DFT results

compound; space group; system; functional; mean distance to the nearest neighbour [Å]; distance between the film's outermost nuclei [Å]; shortest distance between two atoms [Å]
Pd8Mo (110); I4/mmm; film thickness 11.6 Å; r²SCAN; 2.686; 9.660; 2.656